Computed values

| Compound | System | Method | Remark | Cu-I distance in the transition state (breaking bond) [Å] | Net Bader charge on the adsorbate in the transition state [e] |
|---|---|---|---|---|---|
| reaction CuI* → Cu* + I* on Al-terminated θ-CuAl2(001) precovered with 6.8 I per nm² | 1.46 nm² of surface per periodic cell | rev-vdW-DF2 | the saddle has no imaginary mode on a rigid slab; the surface itself rearranges; the saddle is mainly another motion than the bond's breaking; a reactant or product has no intact minimum | 2.74 | -1.32 |